Simulation summary

According to HSE06, KRhSe2 (R3m, no. 160) ((0001) in-plane biaxial strain of +1.5%) (remark: without LO-TO splitting) has a highest optical phonon frequency at Γ of 246 1/cm.
At the SevenNet-0 (machine-learned potential) level, Cs3TeO4F (P-43m, no. 215) (remark: without LO-TO splitting) shows a highest optical phonon frequency at Γ of 756 1/cm.